[MS-PBEl] KTlSeS (Ima2, #46), under uniaxial strain of +2.25% in the [010] direction: strain energy = 0.998 meV/atom, longitudinal stress in uniaxial tension (+) or compression (−) = 0.504 GPa
[Tersoff (force field)] Si5C3 (I-42m, #121), under uniaxial strain of +3% in the [001] direction: strain energy = 6.535 meV/atom, longitudinal stress in uniaxial tension (+) or compression (−) = 5.645 GPa
[EAM (force field)] B2 CoAl (Pm-3m, #221), +3% (111) biaxial strain: strain energy = 15.69 meV/atom, mean in-plane stress (negative in compression) = 5.829 GPa
[r²SCAN] InGaSTe2 (Cc, #9), (001)-plane biaxial strain: -1.5%, cell clamped out of plane: strain energy = 2.709 meV/atom, mean in-plane stress (negative in compression) = -0.961 GPa
[GGA-PBEsol] CaCd2Zn2Te5 (R3m, #160), under uniaxial strain of +1.5% in the [0001] direction: strain energy = 1.348 meV/atom, longitudinal stress in uniaxial tension (+) or compression (−) = 0.880 GPa
[GGA-PBEsol] KMg4SbBi2 (P4/mmm), +2.4% uniaxial strain along [001]: strain energy = 1.795 meV/atom, longitudinal stress in uniaxial tension (+) or compression (−) = 0.758 GPa
[r²SCAN] Mg4Zn2S4TeSe (Cm, #8), strained +1.5% in shear between [001] and [010]: strain energy = 0.304 meV/atom, τ_shear = 0.274 GPa
[r²SCAN] Pb3ZnSTe2Se (Pm, #6), +2.4% axial strain along [001] at fixed cross-section: strain energy = 2.439 meV/atom, longitudinal stress in uniaxial tension (+) or compression (−) = 0.983 GPa
[PET-OMat-S (machine-learned potential)] TiSi3C4 (P3m1, #156), under uniaxial strain of +1.6% in the [1-100] direction: strain energy = 3.236 meV/atom, longitudinal stress in uniaxial tension (+) or compression (−) = 5.731 GPa
[r²SCAN] CsKWO2F4 (Cm, #8), +1.5% (001) biaxial strain: strain energy = 1.015 meV/atom, mean in-plane stress (negative in compression) = 0.580 GPa
[r2SCAN+D3(BJ)] Y2H2SeS3 (Pm, #6), under uniaxial strain of +1.5% in the [010] direction: strain energy = 1.138 meV/atom, longitudinal stress in uniaxial tension (+) or compression (−) = 1.116 GPa
[rigid-ion Morse (force field)] α-SrSiO3 (C2/c), +1.6% biaxial strain in the (100) plane: strain energy = 2.569 meV/atom, mean in-plane stress (negative in compression) = 1.636 GPa
[Stillinger-Weber (force field)] Cd4Zn3S6Se (R3m, #160), +0.5% (0001) biaxial strain: strain energy = 0.523 meV/atom, mean in-plane stress (negative in compression) = 0.725 GPa
[GGA-PBEsol] rutile SnO2, strained +1.5% in shear between [001] and [110]: strain energy = 0.771 meV/atom, τ_shear = 1.345 GPa
[GGA-PBEsol] Cu2ScAlSe4 (I-42m, #121), +1% (001) biaxial strain: strain energy = 0.944 meV/atom, mean in-plane stress (negative in compression) = 0.675 GPa
[MACE-MPA-0 (machine-learned potential)] β-BaHfP2O8, -0.75% (0001) biaxial strain: strain energy = 1.149 meV/atom, mean in-plane stress (negative in compression) = -1.578 GPa